| Formula | Symmetry | Theory | Mean density of states in a window of roughly ±0.2 eV centred on E<sub>F</sub> [states/eV per atom] | Average Fermi velocity [10⁵ m/s] | Spin polarization ratio near the Fermi energy [%] | Largest on-site spin moment [μB] |
|---|---|---|---|---|---|---|
| CoMn | Pm-3m | MGGAC | 0.750 | 3.758 | 79.07 | 3.127 |